DFT results

1. NaCeP₂Se₆ (space group P2₁/c, no. 14): r2SCAN+rVV10 avg. Bader charge (Na) 0.87 e, avg. Bader charge (Ce) 1.84 e, avg. Bader charge (P) 0.41 e, avg. Bader charge (Se) -0.59 e
2. GaAlSn (space group F4̄3m, no. 216): r2SCAN meta-GGA avg. Bader charge (Ga) -0.20 e, avg. Bader charge (Al) 0.91 e, avg. Bader charge (Sn) -0.71 e
3. BaAgInTe₃ (space group P2₁/m, no. 11): r2SCAN+rVV10 avg. Bader charge (Ag) 0.05 e, avg. Bader charge (Ba) 1.40 e, avg. Bader charge (In) 0.97 e, avg. Bader charge (Te) -0.81 e
4. Yb₂RhOsO₆ (space group C2/m, no. 12): r2SCAN meta-GGA avg. Bader charge (Yb) 1.95 e, avg. Bader charge (Rh) 1.28 e, avg. Bader charge (Os) 1.96 e, avg. Bader charge (O) -1.19 e
5. CeNiSi (space group I4₁md, no. 109): r2SCAN meta-GGA avg. Bader charge (Ce) 1.49 e, avg. Bader charge (Ni) -0.80 e, avg. Bader charge (Si) -0.69 e
6. Ba₂Au₄Ga₃Bi (space group P4̄m2, no. 115): r2SCAN meta-GGA avg. Bader charge (Ba) 1.34 e, avg. Bader charge (Au) -0.92 e, avg. Bader charge (Ga) 0.33 e, avg. Bader charge (Bi) 0.00 e
7. Tl4SeI2 (space group Pbam): r2SCAN+rVV10 avg. Bader charge (Tl) 0.52 e, avg. Bader charge (Se) -0.91 e, avg. Bader charge (I) -0.58 e
8. BaRu₂Sn₂B (space group P4/mmm, no. 123): r2SCAN meta-GGA avg. Bader charge (Ba) 1.20 e, avg. Bader charge (Ru) -0.45 e, avg. Bader charge (Sn) -0.02 e, avg. Bader charge (B) -0.25 e
9. Ti2PtCu3 (space group Fddd): r2SCAN meta-GGA avg. Bader charge (Ti) 1.40 e, avg. Bader charge (Pt) -1.70 e, avg. Bader charge (Cu) -0.37 e
10. CsK₂AgO₂ (space group I4/mmm, no. 139): r2SCAN+rVV10 avg. Bader charge (Cs) 0.77 e, avg. Bader charge (K) 0.79 e, avg. Bader charge (Ag) 0.17 e, avg. Bader charge (O) -1.26 e
11. C4H8N2O2S (space group P-1): r2SCAN+rVV10 avg. Bader charge (C) 0.26 e, avg. Bader charge (H) 0.14 e, avg. Bader charge (O) -0.59 e, avg. Bader charge (N) -0.58 e, avg. Bader charge (S) 0.16 e
12. Ba3Ir4In4 (space group I-43m): r2SCAN meta-GGA avg. Bader charge (Ba) 1.20 e, avg. Bader charge (Ir) -1.01 e, avg. Bader charge (In) 0.11 e
13. Hf₂Zr₇Rh₂ (space group C2/m, no. 12): r2SCAN meta-GGA avg. Bader charge (Hf) 0.92 e, avg. Bader charge (Zr) 0.32 e, avg. Bader charge (Rh) -2.05 e
14. La3CrWO6S3 (space group P63/m): r2SCAN meta-GGA avg. Bader charge (La) 2.15 e, avg. Bader charge (Cr) 1.36 e, avg. Bader charge (W) 3.06 e, avg. Bader charge (O) -1.24 e, avg. Bader charge (S) -1.14 e
15. Rb₂SeCl₄ (space group I4/mmm, no. 139): r2SCAN+rVV10 avg. Bader charge (Rb) 0.87 e, avg. Bader charge (Se) 0.59 e, avg. Bader charge (Cl) -0.58 e
16. KNbI₆ (space group F4̄3m, no. 216): r2SCAN+rVV10 avg. Bader charge (K) 0.89 e, avg. Bader charge (Nb) 1.81 e, avg. Bader charge (I) -0.45 e
17. La₄Ru (space group I4₁/amd, no. 141): r2SCAN meta-GGA avg. Bader charge (La) 0.50 e, avg. Bader charge (Ru) -1.99 e
18. MgCu5Au6 (space group Immm): r2SCAN meta-GGA avg. Bader charge (Mg) 1.64 e, avg. Bader charge (Cu) 0.32 e, avg. Bader charge (Au) -0.54 e
19. Ca₅Au₂Ga (space group I4/mcm, no. 140): r2SCAN meta-GGA avg. Bader charge (Ca) 1.30 e, avg. Bader charge (Au) -1.86 e, avg. Bader charge (Ga) -2.75 e
20. TiNiB (space group Cmcm, no. 63): r2SCAN meta-GGA avg. Bader charge (Ti) 1.52 e, avg. Bader charge (Ni) -0.55 e, avg. Bader charge (B) -0.97 e
21. Ti₃AuH₃ (space group Pm3̄n, no. 223): r2SCAN meta-GGA avg. Bader charge (Ti) 1.39 e, avg. Bader charge (Au) -1.99 e, avg. Bader charge (H) -0.72 e
22. RbTlCl₂ (space group P4/mmm, no. 123): r2SCAN+rVV10 avg. Bader charge (Rb) 0.84 e, avg. Bader charge (Tl) 0.72 e, avg. Bader charge (Cl) -0.78 e
23. Ca₃Zn₃Al (space group Cmcm, no. 63): r2SCAN meta-GGA avg. Bader charge (Ca) 1.32 e, avg. Bader charge (Zn) -1.23 e, avg. Bader charge (Al) -0.25 e
24. Sc3MgN (space group C2/m): r2SCAN meta-GGA avg. Bader charge (Sc) 0.86 e, avg. Bader charge (Mg) -0.47 e, avg. Bader charge (N) -2.12 e